Calculated properties

| compound | space group | method | result |
|---|---|---|---|
| LiLuPdSi | F-43m | r²SCAN | n(Lu 5d) per atom summed over filled states 2.4; mean energy of the filled lutetium 5d states measured from the valence band edge -2.80 eV; n(Lu 4f) per atom summed over filled states 14; mean energy of the filled lutetium 4f states measured from the valence band edge -4.86 eV; n(Pd 4d) per atom summed over filled states 9.2; mean energy of the filled palladium 4d states measured from the valence band edge -3.96 eV |
| Ce3Rh3Si2 | Pnma, orthorhombic | r²SCAN | n(Si 3p) per atom summed over filled states 2.7; centre of gravity of the occupied Si 3p states with respect to the Fermi energy -3.10 eV |
| CuCoF7 | Imma, orthorhombic | r²SCAN+U | n(Cu 3d) per atom summed over filled states 8.7; mean energy of the filled copper 3d states measured from the valence band edge -3.34 eV; n(Co 3d) per atom summed over filled states 6.6; mean energy of the filled cobalt 3d states measured from the valence band edge -4.57 eV; n(F 2p) per atom summed over filled states 5.5; mean energy of the filled fluorine 2p states measured from the valence band edge -2.32 eV |
| MnV4S8 | C2/m | r²SCAN | n(Mn 3d) per atom summed over filled states 5.3; mean energy of the filled manganese 3d states measured from the valence band edge -3.09 eV; n(V 3d) per atom summed over filled states 3.7; mean energy of the filled vanadium 3d states measured from the valence band edge -2.47 eV; n(S 3p) per atom summed over filled states 4.6; mean energy of the filled sulfur 3p states measured from the valence band edge -3.43 eV |
| Ca3Ni6GaB2 | R-3m, rhombohedral | r²SCAN | n(B 2p) per atom summed over filled states 2.9; centre of gravity of the occupied B 2p states with respect to the Fermi energy -4.26 eV |
| YMg2Au8 | C2/m, monoclinic | r²SCAN | n(Y 4d) per atom summed over filled states 2.3; centre of gravity of the occupied Y 4d states with respect to the Fermi energy -3.39 eV; n(Au 5d) per atom summed over filled states 9.7; centre of gravity of the occupied Au 5d states with respect to the Fermi energy -4.78 eV |
| La2AgAl3Ge4 | P-4m2, tetragonal | r²SCAN | n(La 5d) per atom summed over filled states 2.0; centre of gravity of the occupied La 5d states with respect to the Fermi energy -3.08 eV; n(La 4f) per atom summed over filled states 0.2; centre of gravity of the occupied La 4f states with respect to the Fermi energy -1.54 eV; n(Ag 4d) per atom summed over filled states 9.7; centre of gravity of the occupied Ag 4d states with respect to the Fermi energy -5.63 eV |
| KGaH2 | Cmcm, orthorhombic | r²SCAN | n(K 3p) per atom summed over filled states 6.0; mean energy of the filled potassium 3p states measured from the valence band edge -14.86 eV; n(Ga 4s) per atom summed over filled states 1.0; mean energy of the filled gallium 4s states measured from the valence band edge -7.07 eV; n(Ga 4p) per atom summed over filled states 2.4; mean energy of the filled gallium 4p states measured from the valence band edge -2.79 eV |
| NpCr2Si2 | I4/mmm | r²SCAN | n(Np 6d) per atom summed over filled states 2.7; centre of gravity of the occupied Np 6d states with respect to the Fermi energy -2.83 eV; n(Np 5f) per atom summed over filled states 4.0; centre of gravity of the occupied Np 5f states with respect to the Fermi energy -1.10 eV; n(Cr 3d) per atom summed over filled states 5.0; centre of gravity of the occupied Cr 3d states with respect to the Fermi energy -2.06 eV |
| C10H14CdN4O4 | P-1, triclinic | r²SCAN+rVV10 | n(N 2p) per atom summed over filled states 3.4; mean energy of the filled nitrogen 2p states measured from the valence band edge -4.69 eV; n(H 1s) per atom summed over filled states 0.6; mean energy of the filled hydrogen 1s states measured from the valence band edge -5.54 eV |
| La3BO3N2 | Pnma, orthorhombic | r²SCAN | n(O 2p) per atom summed over filled states 4.7; mean energy of the filled oxygen 2p states measured from the valence band edge -2.84 eV; n(N 2p) per atom summed over filled states 4.0; mean energy of the filled nitrogen 2p states measured from the valence band edge -1.92 eV |
| Sr2LaCu3O7 | Pmmm | r²SCAN | n(O 2p) per atom summed over filled states 5.1; centre of gravity of the occupied O 2p states with respect to the Fermi energy -2.84 eV |
| Li6AuCd5 | Immm | r²SCAN | n(Au 5d) per atom summed over filled states 9.9; centre of gravity of the occupied Au 5d states with respect to the Fermi energy -4.46 eV; n(Cd 4d) per atom summed over filled states 10; centre of gravity of the occupied Cd 4d states with respect to the Fermi energy -9.14 eV |
| Pt3V2Se8 | Pbam, orthorhombic | r²SCAN | n(Pt 5d) per atom summed over filled states 8.6; mean energy of the filled platinum 5d states measured from the valence band edge -3.39 eV; n(V 3d) per atom summed over filled states 3.8; mean energy of the filled vanadium 3d states measured from the valence band edge -2.10 eV; n(Se 4p) per atom summed over filled states 4.3; mean energy of the filled selenium 4p states measured from the valence band edge -3.28 eV |
| Ca8Pd2Pt | Cm | r²SCAN | n(Pd 4d) per atom summed over filled states 9.7; centre of gravity of the occupied Pd 4d states with respect to the Fermi energy -2.98 eV; n(Pt 5d) per atom summed over filled states 9.5; centre of gravity of the occupied Pt 5d states with respect to the Fermi energy -3.15 eV |
| C4H14Cl2N2S2Te | P-1, triclinic | r²SCAN+rVV10 | n(Cl 3p) per atom summed over filled states 5.7; mean energy of the filled chlorine 3p states measured from the valence band edge -1.82 eV |